DFT results

1. TiSiSe (P4/nmm): GGA-PBEsol magnetic moment per atom 0.00 μB/atom
2. NaTi2TaN4 (R3m): r²SCAN magnetic moment per atom 0.00 μB/atom